Crystal	Case	Method	Average effective coordination number of Hf	Mean bond length at Hf sites [Å]	Average effective coordination number of N	Mean bond length at N sites [Å]
layered hexagonal Al₀.₇₅Sc₀.₂₅N alloyed with Mg and Hf (2.08% and 2.08% of the cation sublattice, respectively), flat layers imposed	no applied stress, one SQS realization with cell contents Al₃₄Sc₁₂HfMgN₄₈	r2SCAN+rVV10	4.9	2.078	4.5	2.002